DFT results

compound, system, functional, remark, quadrupole coupling C_Q of ²H [MHz], field-gradient asymmetry η
InGaZnO4 in a low-density amorphous state at 5.24 g/cm³, "H atom (neighbours Zn at 1.85 Å (which has 3 O), In at 1.86 Å (4 O); nearest O at 2.73 and 2.97 Å) at an O vacancy holding one H (charge +1; as H on metal; the missing O was bonded to 1 In and 2 Zn; nearest metals In at 1.9 Å, Zn at 2.2 Å, Zn at 2.3 Å, Zn at 3.3 Å and In at 4.1 Å)", LAK on r2SCAN geometries, "such values missed their lab check, which had only other elements; a learned potential made the glass; includes a lasting rearrangement of the glass", 0.062, 0.13
amorphous In-Ga-Zn oxide (In:Ga:Zn = 1:1:2), "H atom (of a hydroxyl; nearest O at 0.996 and 1.70 Å; its O has Zn at 1.95 Å (which has 4 O), Zn at 2.13 Å (4 O), In at 2.22 Å (6 O)) at interstitial H (charge -1; as a hydroxyl; nearest metals Zn at 2.3 Å, Zn at 2.4 Å, In at 2.5 Å, Ga at 2.6 Å and Ga at 2.8 Å)", LAK on r2SCAN geometries, "such values missed their lab check, which had only other elements; a learned potential made the glass; it may ionize in a larger cell; metals trap two of the electrons, and in HSE06 such forms are almost never as stable as charge +1", 0.197, 0.07
amorphous In-Ga-Zn-O (In:Ga:Zn = 3:1:2), "H atom (of a hydroxyl; nearest O at 0.966 and 2.08 Å; its O has Ga at 1.84 Å (which has 4 O), In at 2.21 Å (6 O)) at interstitial H (charge -1; as a hydroxyl; nearest metals Ga at 2.3 Å, In at 2.7 Å, In at 2.7 Å, Zn at 3.1 Å and In at 3.2 Å)", r²SCAN, "such values missed their lab check, which had only other elements; a learned potential made the glass; metals trap two of the electrons, and in HSE06 such forms are almost never as stable as charge +1; includes a lasting rearrangement of the glass", 0.294, 0.04
amorphous In-Ga-Zn-O (In:Ga:Zn = 1:1:4), "H atom (of a hydroxyl; nearest O at 0.984 and 1.90 Å; its O has Zn at 1.99 Å (which has 4 O), Zn at 2.04 Å (5 O), Zn at 2.14 Å (5 O)) at interstitial H (charge +1; as a hydroxyl; nearest metals Zn at 2.3 Å, Zn at 2.4 Å, Zn at 2.4 Å, Zn at 2.6 Å and Zn at 2.7 Å)", HSE06 on r2SCAN geometries, "such values missed their lab check, which had only other elements; a learned potential made the glass; includes a lasting rearrangement of the glass", 0.238, 0.06
a-In-Ga-O (cation ratio In:Ga = 2:1), "H atom (neighbours In at 1.86 Å (which has 6 O), In at 2.11 Å (3 O); nearest O at 2.47 and 2.62 Å) at an O vacancy holding one H (charge -1; as H on metal; the missing O was bonded to 2 In and 1 Ga; nearest metals In at 1.4 Å, In at 1.9 Å, Ga at 2.2 Å, In at 3.4 Å and In at 3.4 Å)", HSE06 on r2SCAN geometries, "such values missed their lab check, which had only other elements; a learned potential made the glass; metals trap two of the electrons, and in HSE06 such forms are almost never as stable as charge +1", 0.042, 0.20
a-Ga-Zn-O (cation ratio Ga:Zn = 1:5), "H atom (of a hydroxyl; nearest O at 0.973 and 2.40 Å; its O has Zn at 2.02 Å (which has 4 O), Zn at 2.08 Å (4 O), Zn at 2.15 Å (4 O)) at interstitial H (charge -1; as a hydroxyl; nearest metals Zn at 2.4 Å, Zn at 2.4 Å, Zn at 2.4 Å, Ga at 2.9 Å and Zn at 2.9 Å)", HSE06 on r2SCAN geometries, "such values missed their lab check, which had only other elements; a learned potential made the glass; metals trap two of the electrons, and in HSE06 such forms are almost never as stable as charge +1", 0.280, 0.01
a-In-Zn-O (cation ratio In:Zn = 1:5), "H atom (neighbours In at 1.73 Å (which has 4 O); nearest O at 2.90 and 2.94 Å) at an O vacancy holding one H (charge -1; as H on metal; the missing O was bonded to 3 In; nearest metals In at 2.1 Å, In at 2.1 Å, In at 2.3 Å, In at 3.5 Å and Zn at 3.5 Å)", LAK on r2SCAN geometries, "such values missed their lab check, which had only other elements; a learned potential made the glass; it may ionize in a larger cell; metals trap two of the electrons, and in HSE06 such forms are almost never as stable as charge +1", 0.064, 0.11
amorphous In-Ga-Zn-O (In:Ga:Zn = 5:1:3), "H atom (neighbours In at 1.71 Å (which has 3 O), In at 2.39 Å (5 O); nearest O at 2.37 and 2.43 Å) at an O vacancy holding two H (charge 0; as two H on metals; the missing O was bonded to 3 In and 1 Ga; nearest metals Ga at 1.9 Å, In at 2.3 Å, In at 2.3 Å, In at 2.4 Å and In at 3.5 Å)", r²SCAN, "such values missed their lab check, which had only other elements; a learned potential made the glass", 0.060, 0.29